T′-phase lanthanum cuprate / r2SCAN+U / mass per unit volume: 6.67 g/cm^3 / energy relative to competing phases: -20 meV atom⁻¹ [measured: La2CuO4 (Cmce): density 7.03 g/cm³ (single crystal, annealed in N2)]
SO2Cl2 (space group Fdd2) / optB86b-vdW / mass per unit volume: 2.10 g/cm^3 / energy relative to competing phases: -53 meV atom⁻¹